Formula	System	Method	Remark	Segregation energy ΔE_seg from a bulk Au substitutional site (negative if bound) [eV]
F segregated at the Σ5 (310)[001] symmetric tilt grain boundary in fcc Au	solute on the roomiest Au site, 0.54 nm² of boundary per solute atom	r2SCAN	this method missed its lab check	-0.13